HSE06 hybrid DFT run on monoclinic Mo4S2Te5Se (Pm) (remark: doubtful: it includes the strain energy of another functional's geometry) finished: E_form = -0.51 eV atom⁻¹
PET-MAD-S 1.6 (machine-learned potential) run on monoclinic InHf5N4 (C2/m) finished: E_form = -1.02 eV atom⁻¹
r2SCAN meta-GGA run on triclinic ScAl5As5Se (P1) finished: E_form = -0.54 eV atom⁻¹
DFT (PBEsol) run on hexagonal CaInGe (P63/mmc) finished: E_form = -0.46 eV atom⁻¹
HSE06 hybrid DFT run on monoclinic MgZn7SSe7 (Cm) finished: E_form = -0.94 eV atom⁻¹
r2SCAN meta-GGA run on tetragonal MgTl2SiTe4 (I-42m) finished: E_form = -0.49 eV atom⁻¹
optB86b-vdW run on Pb7Sn2 (P-31m) finished: E_form = -0.02 eV atom⁻¹
r2SCAN+SOC run on orthorhombic Hf3Se (Cmcm) (remark: doubtful: it includes the strain energy of another functional's geometry) finished: E_form = -0.63 eV atom⁻¹
DFT (PBEsol) run on tetragonal Cu5Al4 (I4/mmm) finished: E_form = -0.16 eV atom⁻¹
DFT (PBEsol) run on hexagonal BaGa (P63/mmc) finished: E_form = -0.32 eV atom⁻¹
r2SCAN meta-GGA run on orthorhombic Ba2SrTi2O7 (Cmmm) finished: E_form = -3.39 eV atom⁻¹
r2SCAN+SOC run on monoclinic ZrTiSb2 (P21) finished: E_form = -0.65 eV atom⁻¹